Calculations on CaAl4O7 (C2/c) with DFT (r2SCAN) yield a largest principal value of the lattice thermal conductivity tensor at room temperature calculated with the r²SCAN functional of 12.18 W/m-K.

Calculations on Y2BeO4 (Pnma) with DFT (r2SCAN) yield a largest principal value of the lattice thermal conductivity tensor at room temperature calculated with the r²SCAN functional of 5.42 W/m-K.

With DFT (r2SCAN), we obtain for Ge3 O8 Si1 (P3221) a largest principal value of the lattice thermal conductivity tensor at room temperature calculated with the r²SCAN functional of 8.70 W/m-K.

With DFT (r2SCAN), we obtain for Ca3Ti2O7 (Cmc21) a largest principal value of the lattice thermal conductivity tensor at room temperature calculated with the r²SCAN functional of 3.63 W/m-K.

Calculations on the strontium lutetium oxide SrLu2O4 (Cmcm) with DFT (r2SCAN) yield a largest principal value of the lattice thermal conductivity tensor at room temperature calculated with the r²SCAN functional of 12.42 W/m-K.

Calculations on Ga2 Ge1 N4 Zn1 (I-42m) with DFT (r2SCAN) yield a largest principal value of the lattice thermal conductivity tensor at room temperature calculated with the r²SCAN functional of 88.61 W/m-K.

Calculations on Ge1 O4 Si1 (I-4) with DFT (r2SCAN) yield a largest principal value of the lattice thermal conductivity tensor at room temperature calculated with the r²SCAN functional of 13.17 W/m-K.

With DFT (r2SCAN), we obtain for the lanthanum magnesium palladium oxide La2MgPdO6 (P21/c) a largest principal value of the lattice thermal conductivity tensor at room temperature calculated with the r²SCAN functional of 5.10 W/m-K.

Calculations on In2TiO5 (Pnma) with DFT (r2SCAN) yield a largest principal value of the lattice thermal conductivity tensor at room temperature calculated with the r²SCAN functional of 5.90 W/m-K.

Calculations on alumotantite (AlTaO4) with DFT (r2SCAN) yield a largest principal value of the lattice thermal conductivity tensor at room temperature calculated with the r²SCAN functional of 14.09 W/m-K.

With DFT (r2SCAN), we obtain for scheelite-type ZrGeO4 a largest principal value of the lattice thermal conductivity tensor at room temperature calculated with the r²SCAN functional of 15.15 W/m-K.

Calculations on SrZrO3 (Pnma) with DFT (r2SCAN) yield a largest principal value of the lattice thermal conductivity tensor at room temperature calculated with the r²SCAN functional of 3.90 W/m-K.

With DFT (r2SCAN), we obtain for the lanthanum rhenium oxide La2ReO5 (I4/m) a largest principal value of the lattice thermal conductivity tensor at room temperature calculated with the r²SCAN functional of 6.25 W/m-K.

With DFT (r2SCAN), we obtain for the scandium gallium oxide Sc3GaO6 (R-3) a largest principal value of the lattice thermal conductivity tensor at room temperature calculated with the r²SCAN functional of 13.08 W/m-K.

Calculations on BaLa2O4 (Pnma) with DFT (r2SCAN) yield a largest principal value of the lattice thermal conductivity tensor at room temperature calculated with the r²SCAN functional of 2.73 W/m-K.

With DFT (r2SCAN), we obtain for the barium lanthanum zinc oxide BaLa2ZnO5 (I4/mcm) a largest principal value of the lattice thermal conductivity tensor at room temperature calculated with the r²SCAN functional of 2.77 W/m-K.